Simulation summary

crystal & case & theory & remark & result \\
\hline
surface step Ta(CH3NCH2)(ads) → Ta(ads) + CH3NCH2(ads) on TaSi2(10-12) with Si termination & - & optB88-vdW//rev-vdW-DF2 & the same calculation in rev-vdW-DF2 missed its lab check & forward activation barrier from the adsorbed reactant 1.77 eV \\
clean (110) surface of molybdenum & surface Mo atom (bonded to H and 10 Mo, and to C and Mo of the adsorbate; 0.1 Å above the adsorbate-free surface's top heavy atom; one of 2 alike) beside reacted Mo(C6H6)2 (split into C12H11Mo (on Mo) and H (on Mo)), coverage 0.89 per nm² & r²SCAN ΔSCF on r²SCAN+rVV10 geometries & its lab check passed, but had no case like this; other products may be lower & BE(Mo 3d5/2) relative to the Fermi edge with single-line experimental calibration 227.81 eV; XPS chemical shift of Mo 3d5/2 from the substrate component -0.09 eV; initial-state part of BE(Mo 3d5/2) − BE(substrate Mo 3d5/2) 0.02 eV; ΔBE_final(Mo 3d5/2) vs. substrate peak -0.11 eV \\
methylated a-SiO2 slab modeling SiOCH, bearing 2.8 Si-CH3 groups and 1.4 OH groups per nm² & reaction [C5H7O2]* + MoO2Cl2 → Cl* + [C5H7O2]MoO2Cl* at a full inhibitor layer of acetylacetone (enol) (bound by Hacac + OH* → C5H7O2* + H2O; 0.7 per nm²), 1.45 nm² cell, gas at 10 Pa & transition-state theory on HSE06-D3(BJ)//r²SCAN+rVV10 & not checked against measurements; from a constrained structure, not a true saddle; one patch of a glass that a learned potential made; the slab may have a lower form; with estimated vibrations & log k (base 10, k in s⁻¹) for the surface reaction from the adsorbed state at 400 °C -4.8 \\
gas-phase dissociative ionization e⁻ + YCl3(OMe2) → YCl2(OMe2) + Cl⁺ + 2 e⁻ & - & ωB97M-V//ωB97X-D3(BJ) & not checked against measurements & 0 K thermochemical threshold energy 18.67 eV \\